At the TASK on r²SCAN geometries level, bulk InAs (F-43m) in which 3.7% of the indium sites are occupied by zinc (impurity density 6.6×10²⁰ cm⁻³) (ordered neutral dopants, r2SCAN+rVV10 lattice parameters of the pristine host, spin-orbit coupling neglected) (remark: not checked against measurements) shows a shift of the valence band edge on doping (aligned at the host's cores) of 0.063 eV, a spectral weight kept by the valence band edge of 99 %, a share of the valence band edge on Zn of 1.6 %, a shift of the conduction band edge on doping (aligned at the host's cores) of 0.065 eV, a spectral weight kept by the conduction band edge of 99 % and a share of the conduction band edge on Zn of 1.4 %.

According to LAK on r²SCAN geometries, Ge (Fd-3m) with Te on 0.781% of the Ge sites (3.4×10²⁰ cm⁻³) (periodic array of neutral dopants, at the undoped r2SCAN lattice, no spin-orbit coupling, conduction band edge taken at L) (remark: not checked against measurements; its carriers are neither clearly free nor bound) has a shift of the valence band edge on doping (aligned at the host's cores) of -0.046 eV, a spectral weight kept by the valence band edge of 99 %, a share of the valence band edge on Te of 1.0 %, a shift of the conduction band edge on doping (aligned at the host's cores) of -0.077 eV, a spectral weight kept by the conduction band edge of 91 % and a share of the conduction band edge on Te of 2.3 %.

At the TASK on r²SCAN geometries level, 4H-SiC:Ge (P63mc, 0.781% of Si sites, [Ge] = 3.8×10²⁰ cm⁻³) (periodic supercell, dopant charge state q = 0, h site next to 4 C, undoped r2SCAN cell parameters, site point group 3m, SOC not included) (remark: not checked against measurements; another form is close in energy, and other methods may prefer it) shows a shift of the valence band edge on doping (aligned at the host's cores) of 0.003 eV, a spectral weight kept by the valence band edge of 100 %, a share of the valence band edge on Ge of 0.3 %, a shift of the conduction band edge on doping (aligned at the host's cores) of 0.006 eV, a spectral weight kept by the conduction band edge of 100 % and a share of the conduction band edge on Ge of 0.5 %.

At the TASK on r²SCAN geometries level, S-doped GaAs (F-43m, 6.25% of As sites substituted, 1.4×10²¹ cm⁻³) (neutral dopants in a periodic supercell, undoped r2SCAN lattice parameters, without SOC) (remark: not checked against measurements) shows a shift of the valence band edge on doping (aligned at the host's cores) of -0.152 eV, a spectral weight kept by the valence band edge of 95 %, a share of the valence band edge on S of 2.5 %, a shift of the conduction band edge on doping (aligned at the host's cores) of -0.248 eV, a spectral weight kept by the conduction band edge of 94 % and a share of the conduction band edge on S of 4.1 %.

According to HSE06 on r²SCAN+rVV10 geometries, the 2H polytype of MoS2 (P63/mmc) with vanadium replacing 12.5% of the molybdenum (2.3×10²¹ dopant atoms per cm³) (periodically doped bulk layered solid, neutral dopants, cell held at the pristine r2SCAN+rVV10 size and shape, no spin-orbit interaction) (remark: not checked against measurements) has a shift of the valence band edge on doping (aligned at the host's cores) of 0.365 eV, a spectral weight kept by the valence band edge of 90 %, a share of the valence band edge on V of 21 %, a shift of the conduction band edge on doping (aligned at the host's cores) of 0.122 eV, a spectral weight kept by the conduction band edge of 97 % and a share of the conduction band edge on V of 7.6 %.

According to LAK on r²SCAN geometries, heavily Bi-doped Si3Ge (P-4m2) with 0.694% substitution on the Si sublattice (2.5×10²⁰ cm⁻³) (ordered alloy, periodic array of neutral dopants, site beside 2 Si and 2 Ge, at the undoped r2SCAN lattice, site symmetry mm2, no spin-orbit coupling) (remark: not checked against measurements; another form is close in energy, and other methods may prefer it) has a shift of the valence band edge on doping (aligned at the host's cores) of -0.008 eV, a spectral weight kept by the valence band edge of 99 %, a share of the valence band edge on Bi of 0.8 %, a shift of the conduction band edge on doping (aligned at the host's cores) of -0.020 eV, a spectral weight kept by the conduction band edge of 99 % and a share of the conduction band edge on Bi of 0.8 %.

At the r2SCAN level, InGaZnO4 (R3m) with Ti on 6.25% of the Ga sites (7.7×10²⁰ cm⁻³) (crystal with Ga and Zn in separate layers, periodic array of neutral dopants, at the undoped r2SCAN lattice, no spin-orbit coupling) (remark: not checked against measurements) shows a shift of the valence band edge on doping (aligned at the host's cores) of -0.034 eV, a spectral weight kept by the valence band edge of 96 %, a share of the valence band edge on Ti of 0.2 %, a shift of the conduction band edge on doping (aligned at the host's cores) of 0.039 eV, a spectral weight kept by the conduction band edge of 98 % and a share of the conduction band edge on Ti of 0.4 %.

According to r2SCAN, crystalline silicon (Fd-3m) doped to 1.5×10²¹ cm⁻³ with substitutional boron (3.12 atomic percent) (neutral dopants in a periodic supercell, undoped r2SCAN lattice parameters, without SOC) (remark: not checked against measurements) has a shift of the valence band edge on doping (aligned at the host's cores) of 0.151 eV, a spectral weight kept by the valence band edge of 99 %, a share of the valence band edge on B of 4.3 %, a shift of the conduction band edge on doping (aligned at the host's cores) of 0.134 eV, a spectral weight kept by the conduction band edge of 99 % and a share of the conduction band edge on B of 1.3 %.

According to TASK on r²SCAN geometries, bulk GaAs (F-43m) in which 1.56% of the arsenic sites are occupied by oxygen (impurity density 3.4×10²⁰ cm⁻³) (neutral dopants in a periodic supercell, undoped r2SCAN lattice parameters, without SOC) (remark: not checked against measurements) has a shift of the valence band edge on doping (aligned at the host's cores) of -0.035 eV, a spectral weight kept by the valence band edge of 96 % and a share of the valence band edge on O of 0.4 %.

At the r2SCAN level, SiGe (F-43m) with Al on 3.7% of the Ge sites (8.7×10²⁰ cm⁻³) (ordered alloy, periodic array of neutral dopants, at the undoped r2SCAN lattice, no spin-orbit coupling) (remark: not checked against measurements) shows a shift of the valence band edge on doping (aligned at the host's cores) of 0.121 eV, a spectral weight kept by the valence band edge of 94 %, a share of the valence band edge on Al of 2.9 %, a shift of the conduction band edge on doping (aligned at the host's cores) of 0.061 eV, a spectral weight kept by the conduction band edge of 99 % and a share of the conduction band edge on Al of 1.1 %.

At the LAK on r²SCAN geometries level, the R3m phase of InGaZnO4 with hafnium impurities occupying 4% of the gallium lattice sites (4.9×10²⁰ per cm³) (crystal with separate Ga and Zn layers, neutral dopants in a periodic supercell, undoped r2SCAN lattice parameters, without SOC) (remark: not checked against measurements) shows a shift of the valence band edge on doping (aligned at the host's cores) of -0.016 eV, a spectral weight kept by the valence band edge of 97 %, a share of the valence band edge on Hf of 0.1 %, a shift of the conduction band edge on doping (aligned at the host's cores) of 0.016 eV, a spectral weight kept by the conduction band edge of 99 % and a share of the conduction band edge on Hf of 0.5 %.

At the r2SCAN level, InGaZnO4 (R3m) with Al on 6.25% of the Zn sites (7.7×10²⁰ cm⁻³) (crystal with Ga and Zn in separate layers, periodic array of neutral dopants, at the undoped r2SCAN lattice, no spin-orbit coupling) (remark: not checked against measurements) shows a shift of the valence band edge on doping (aligned at the host's cores) of -0.059 eV, a spectral weight kept by the valence band edge of 85 %, a share of the valence band edge on Al of 0.1 %, a shift of the conduction band edge on doping (aligned at the host's cores) of -0.027 eV, a spectral weight kept by the conduction band edge of 100 % and a share of the conduction band edge on Al of 0.4 %.